Calculated properties

rev-vdW-DF2 run on decomposition of the SiH adsorbate to H and Si adatoms on molybdenum (321) finished: length of the breaking Si-H bond in the transition state = 1.81 angstrom, ν‡ (magnitude of the imaginary frequency, fixed slab) = 309 cm^-1, Bader charge on the adsorbate in the transition state (net) = -0.54 e, ZPE difference between transition state and initial state = -0.03 eV
LAK on r2SCAN geometries run on InGaZnO4 in a low-density amorphous state at 5.53 g/cm³, O atom (neighbours Zn at 1.91 Å (which has 4 O), In at 2.04 Å (4 O), In at 2.09 Å (4 O); 1.81 Å from the defect) at an O vacancy (charge +1; the missing O was bonded to 3 In and 1 Zn; nearest metals In at 1.9 Å, Zn at 2.2 Å, In at 2.5 Å, In at 2.8 Å and In at 2.9 Å) (remark: not checked against measurements; a learned potential made the glass; this form is never the stable one in HSE06) finished: ¹⁷O a_iso = -80.0 MHz, ¹⁷O hyperfine coupling A_xx (smallest-magnitude principal value) = -71.0 MHz, principal value of A(¹⁷O) with the second-largest magnitude = -71.0 MHz, largest-magnitude principal value of the ¹⁷O hyperfine tensor = -98.0 MHz
GGA-PBEsol run on pseudomorphic Ti on Ru(0001) (remark: the same calculation in r2SCAN+rVV10 missed its lab check on wetting) finished: film growth energy per atom for ML 1 with unstrained bulk metal as the reference (negative sign = wetting) = -0.33 eV, ΔE_f (ML 2) per atom vs. unstrained bulk metal = 0.08 eV, ΔE_f (ML 3) per atom vs. unstrained bulk metal = 0.16 eV, Δγ = (E_ML/sub − E_sub − N E_bulk)/A = -0.83 J/m2, average energy per atom to desorb the whole first monolayer as free atoms = 6.15 eV, energy change per atom on swapping the first monolayer with the substrate's outermost layer = -0.32 eV
PW6B95-D3(BJ)//ωB97X-D3(BJ) (ωB97X-V for some structures) run on an intermediate of the gas-phase ligand exchange MoOCl4 + AlH3 → MoH(O)Cl3 + AlH2Cl, singlet, with both the old and the new bonds (remark: not checked against measurements) finished: 298 K enthalpy referenced to the isolated reactants = -96.8 kJ/mol
HSE06 ΔSCF on r2SCAN geometries run on β-Si3N4 in P63/m, Y atom occupying a Si lattice site, charge -1, atom: N with 2 Si at 1.65 Å and 1 Y at 2.10 Å, 2.1 Å from the defect (remark: such values missed their lab check) finished: nitrogen 1s core-electron binding energy minus its value at the same site in the defect-free lattice = -2.11 eV, N 1s binding energy minus its site-averaged value in the defect-free lattice = -2.01 eV
r²SCAN run on GaAs in F-43m, interstitial Cu at the As core of the 90° Shockley partial, Burgers vector 1/6⟨112⟩, line along ⟨110⟩, glide plane (111), core structure: glide set, with the double-period reconstruction, one defect per 16.0 Å of line (remark: this method missed its lab check in Si; includes the potential of a charged line, which depends on the cell) finished: dislocation binding energy with the Fermi level at the middle of the band gap, positive if attractive, defect charge +1 in the bulk and -1 at the dislocation core = 1.13 eV, binding energy to the dislocation in charge state +1 (positive = attractive) = 0.21 eV
DD-r2SCAN run on zinc blende Si0.5Ge0.5, Pt atom occupying a Si lattice site, an ordered alloy, net spin 1 μB at charge -1 and 0 μB at charge -2 (remark: the same atoms are lower as another defect; the spin is unsure; such barriers missed their lab check, and real ones can be far lower) finished: classical barrier for electron capture at charge state -1 (configuration-coordinate diagram) = 0.02 eV, nonradiative electron capture barrier in the Marcus approximation, charge state -1 before capture = 0.03 eV, nonradiative hole capture barrier in the Marcus approximation, charge state -2 before capture = 1.76 eV
r2SCAN-D4//ωB97X-D3(BJ) run on gas-phase abstraction from GeCl4 by SiH3 to form GeCl3 and SiH3Cl finished: enthalpy of reaction at 298 K = -72.0 kJ/mol
r2SCAN + Boltzmann transport with a constant mean free path run on SrHg2 in Imma, r2SCAN structure, axes a < b < c (remark: this method missed its lab check; a component's sign depends on the scattering that is assumed) finished: ordinary low-field Hall coefficient R_H for B ∥ a at 295 K (negative for electrons) = -0.245 ×10⁻¹⁰ m³/C, 295 K ordinary Hall coeff. (low field, B along b, − for electrons, + for holes) = 8.86 ×10⁻¹⁰ m³/C, low-field ordinary R_H (295 K, H ∥ c) = -0.712 ×10⁻¹⁰ m³/C, ordinary R_H at 295 K (low-field limit, directional average, negative if electron-like) = 2.63 ×10⁻¹⁰ m³/C
harmonic transition-state theory on r2SCAN+rVV10//rev-vdW-DF2 run on reaction C2* → 2 C* on Ru(0001) precovered with 11.8 F per nm², 1.02 nm² cell (remark: the same calculation in rev-vdW-DF2 missed its lab check on clean surfaces' barriers; the layer rearranges into a higher form than its reference, and a lower one may exist; the barrier may be too high, as the path starts above the reactants' lowest state) finished: log10 k_fwd (s⁻¹) at 200 °C = -7.0, log10 k_fwd (s⁻¹) at 300 °C = -3.5, log10 k_fwd (s⁻¹) at 400 °C = -1.0
RPBE on rescaled rev-vdW-DF2 geometries run on substitutional Br at the Co site 0.2 Å below the Al/Co-terminated CoAl(110) surface, Br relaxes off the site (remark: the same calculation in rev-vdW-DF2 missed its lab check on pure metals) finished: formation energy of substitutional Br on the Co site, with μ_Br from gas-phase HBr − ½ H2 and μ_Co from ferromagnetic bulk Co = -0.78 eV, seg. energy (ref. like site at depth 4.1 Å, negative favors this site) = -6.74 eV
CCSD(T)//ωB97X-D3(BJ) run on the gas-phase dissociation Rh(O2CH)2 → Rh(O2CH) + O2CH (remark: not checked against measurements) finished: 0 K bond dissociation energy = 4.23 eV